DFT results

Formula & Case & Functional & Lowest ω_opt(Γ) (< 0 if imaginary) [cm⁻¹] \\
\hline
cubic BN & +1.5% shear, axes [110] and [001] & HSE06 & 1061 \\